AuGaSe2 [P42/m], (101) surface, 13.2 Å film
functional: hybrid DFT (HSE06)
γ_surf: 0.23 J/m^2

tetragonal Ag₃Cu₂ [P4/mmm, tetragonal], (1 1 0) slab, 8.0 Å thick film
functional: DFT-PBEsol
γ_surf: 1.29 J/m^2

cubic MgTiZn₂ [Fm-3m, cubic], (1 1 0) slab, 8.9 Å thick film
functional: mBEEF
remark: doubtful: it includes the strain energy of another functional's geometry
γ_surf: 1.33 J/m^2

MgZrRh [Pnma], (010) surface, 9.4 Å film
functional: SevenNet-0 (machine-learned potential)
γ_surf: 1.08 J/m^2

Ag2CdSiS4 [I-42m], (100) surface, 11.0 Å film
functional: DFT (LDA)
remark: doubtful: it includes the strain energy of another functional's geometry
γ_surf: 0.80 J/m^2

cubic CoNiAs [F-43m, cubic], (1 1 0) slab, 9.5 Å thick film
functional: WC
remark: doubtful: it includes the strain energy of another functional's geometry
γ_surf: 1.67 J/m^2

rhombohedral AgCu₆ [R-3, rhombohedral], (11-20) slab, 10.2 Å thick film
functional: EAM (force field)
γ_surf: 1.31 J/m^2

tetragonal MoAl₄ [I4/m, tetragonal], (1 0 0) slab, 6.5 Å thick film
functional: DFT (r2SCAN)
γ_surf: 1.99 J/m^2

MgNi2Ga [P4/mmm], (110) surface, 8.3 Å film
functional: HISS+SOC
remark: doubtful: it includes the strain energy of another functional's geometry
γ_surf: 1.28 J/m^2

tetragonal FrLiMgTe₂ [I-4m2, tetragonal], (1 0 0) slab, 11.5 Å thick film
functional: DFT-PBEsol
γ_surf: 0.45 J/m^2

rhombohedral SrCaNF [R3m, rhombohedral], (11-20) slab, 5.4 Å thick film
functional: PET-MAD-S 1.6 (machine-learned potential)
γ_surf: 1.21 J/m^2

cubic TiVMoCo [F-43m, cubic], (1 1 0) slab, 10.5 Å thick film
functional: DFT-PBEsol
γ_surf: 2.80 J/m^2

tetragonal ScRhCoSi₂ [I-4m2, tetragonal], (1 0 0) slab, 5.8 Å thick film
functional: PET-OMat-S (machine-learned potential)
γ_surf: 2.04 J/m^2

tetragonal GaTaO₄ (gallium tantalate) [I4₁md, tetragonal], (1 1 0) slab, 11.6 Å thick film
functional: r2SCAN+D3(BJ)-ATM
γ_surf: 1.37 J/m^2

Rb2NbF2Br4 [C2/m], (110) surface, 5.9 Å film
functional: DFT-PBEsol
γ_surf: 0.06 J/m^2

RbFeS2 [C2/c], (001) surface, 7.2 Å film
functional: MACE-MPA-0 (machine-learned potential)
γ_surf: 0.52 J/m^2

orthorhombic Sc₃Rh [Pnma, orthorhombic], (0 1 0) slab, 12.6 Å thick film
functional: hybrid DFT (HSE06)
remark: doubtful: it includes the strain energy of another functional's geometry
γ_surf: 1.37 J/m^2

rhombohedral Ba₂N (dibarium nitride) [R-3m, rhombohedral], (11-20) slab, 7.9 Å thick film
functional: DFT (LDA)
remark: doubtful: it includes the strain energy of another functional's geometry
γ_surf: 0.29 J/m^2

trigonal Pb₂SnSeTe₂ [P3m1, trigonal], (11-20) slab, 4.4 Å thick film
functional: DFT (r2SCAN)
γ_surf: 0.19 J/m^2

trigonal Sr₂CdO₃ [P-3m1, trigonal], (10-10) slab, 6.1 Å thick film
functional: DFT-PBEsol
remark: doubtful: the cells may differ in a second way, such as a distortion that only some of them made, so their differences needn't come from the stated change
γ_surf: 1.14 J/m^2

tetragonal VIr₂Zn [P4/mmm, tetragonal], (1 1 0) slab, 9.9 Å thick film
functional: PET-OMAD-S (machine-learned potential)
γ_surf: 2.56 J/m^2

monoclinic ZnBi₂O₄ [C2/m, monoclinic], (0 1 0) slab, 6.8 Å thick film
functional: r2SCAN+rVV10
γ_surf: 0.79 J/m^2

rhombohedral Na₄AgCl₅ [R-3m, rhombohedral], (11-20) slab, 7.9 Å thick film
functional: hybrid DFT (HSE06)
remark: doubtful: it includes the strain energy of another functional's geometry
γ_surf: 0.30 J/m^2

double perovskite Sr₂YSbO₆, (0 1 0) slab, 8.8 Å thick film
functional: rev-vdW-DF2
remark: doubtful: it includes the strain energy of another functional's geometry
γ_surf: 1.39 J/m^2